hybrid DFT (HSE06) gives Ag2Ga2GeO6 (space group C2/m) a calculated band gap of 2.43 eV.

r2SCANh predicts that H-LaBO3 (space group P21/m) has a calculated band gap of 5.97 eV.

hybrid DFT (HSE06) predicts that Mg4S2SeTe (space group R3m, #160) has a calculated band gap of 2.24 eV.

GW (G₀W₀@r2SCAN) gives Cd2PbTe3 (space group Pmn21, #31) a calculated band gap of 1.82 eV.

HISS predicts that Nb2MoCN2 (space group I4/mmm, #139) has a calculated band gap of 0.00 eV.

hybrid DFT (HSE06) predicts that InSb2 (space group P-3m1, #164) has a calculated band gap of 0.00 eV.

hybrid DFT (HSE06) predicts that In3GaPSb3 (space group R3m) (at 0.5 GPa) has a calculated band gap of 0.00 eV.

r2SCAN+D3(BJ) predicts that Gd2In2Se5S (space group Cm) has a calculated band gap of 0.61 eV.

DFT (LDA) predicts that NaAgTe (space group Cmme) has a calculated band gap of 1.10 eV.

DFT-PBEsol gives SnMnZn (space group P4/nmm, #129) (remark: not the ground state) a calculated band gap of 0.00 eV.

AM05 gives Bi2Sr2Ba2O (space group I4/mmm, #139) a calculated band gap of 0.60 eV.

OFR2 predicts that Mg2NF (space group I41/amd, #141) (under 10 GPa pressure) has a calculated band gap of 2.78 eV.